Simulation summary

SnGeSi6 (P-42m), +2.4% biaxial strain in the (001) plane | PBEsol on HSE06 bands with spin–orbit coupling (remark: doubtful) | directionally averaged hole mobility at room temperature 3523 cm² V⁻¹ s⁻¹ | mean in-plane hole mobility at room temperature (plane of strain) 2610 cm² V⁻¹ s⁻¹ | μh (300 K, perpendicular to the strained plane) 5350 cm² V⁻¹ s⁻¹